LiYTe<sub>2</sub> (R-3m, #166) / r2SCAN meta-GGA / r2SCAN electronic dielectric constant 7.46
TlTaO4 (Pnc2) / r2SCAN meta-GGA / r2SCAN electronic dielectric constant 5.45
RaCd<sub>2</sub>P<sub>2</sub> (I4/mmm, #139) / r2SCAN meta-GGA / r2SCAN electronic dielectric constant 10.41
SrBiO<sub>2</sub>I (Cmcm, #63) / r2SCAN meta-GGA / r2SCAN electronic dielectric constant 4.55
CsIrS2 (R-3m) / r2SCAN meta-GGA / r2SCAN electronic dielectric constant 8.21
LiBe(CO<sub>3</sub>)F (R3, #146) / r2SCAN meta-GGA / r2SCAN electronic dielectric constant 2.01
BaCdOS (P6<sub>3</sub>mc, #186) / r2SCAN meta-GGA / r2SCAN electronic dielectric constant 4.59
MgF<sub>2</sub>·5H<sub>2</sub>O (P-1, #2) / r2SCAN meta-GGA / r2SCAN electronic dielectric constant 2.08
ferruccite (NaBF<sub>4</sub>) / r2SCAN meta-GGA / r2SCAN electronic dielectric constant 1.71
Lu<sub>3</sub>TaO<sub>7</sub> (C222<sub>1</sub>, #20) / r2SCAN meta-GGA / r2SCAN electronic dielectric constant 4.29
Cs3Al2F9 (R3m) / r2SCAN meta-GGA / r2SCAN electronic dielectric constant 2.06
GaIrS<sub>3</sub> (Cmc2<sub>1</sub>, #36) / r2SCAN meta-GGA / r2SCAN electronic dielectric constant 8.69
Tl<sub>2</sub>SnCl<sub>6</sub> (Fm-3m, #225) / r2SCAN meta-GGA / r2SCAN electronic dielectric constant 3.75
CuCoO<sub>2</sub> delafossite / r2SCAN meta-GGA / r2SCAN electronic dielectric constant 10.44
KCdAs (P4/nmm, #129) / r2SCAN meta-GGA / r2SCAN electronic dielectric constant 8.47
Si<sub>2</sub>O<sub>3</sub>(OH)<sub>2</sub>·2H<sub>2</sub>O (Pna2<sub>1</sub>, #33) / r2SCAN meta-GGA / r2SCAN electronic dielectric constant 1.98
wurtzite-stannite Cu<sub>2</sub>ZnSiSe<sub>4</sub> / r2SCAN meta-GGA / r2SCAN electronic dielectric constant 7.89
CaZr(BO<sub>3</sub>)<sub>2</sub> (P6<sub>3</sub>/m, #176) / r2SCAN meta-GGA / r2SCAN electronic dielectric constant 3.26
Ag<sub>3</sub>BiS<sub>3</sub> (P-1, #2) / r2SCAN meta-GGA / r2SCAN electronic dielectric constant 10.18
Ba<sub>3</sub>Si<sub>2</sub>B<sub>6</sub>O<sub>16</sub> (P-1, #2) / r2SCAN meta-GGA / r2SCAN electronic dielectric constant 2.89
LiAlSiS<sub>4</sub> (Pc, #7) / r2SCAN meta-GGA / r2SCAN electronic dielectric constant 4.27
marcasite-type RuP<sub>2</sub> (Pnnm, #58) / r2SCAN meta-GGA / r2SCAN electronic dielectric constant 17.41
GaHfTaO<sub>6</sub> (P312, #149) / r2SCAN meta-GGA / r2SCAN electronic dielectric constant 4.91
CsYSiS<sub>4</sub> (P2<sub>1</sub>2<sub>1</sub>2<sub>1</sub>, #19) / r2SCAN meta-GGA / r2SCAN electronic dielectric constant 4.30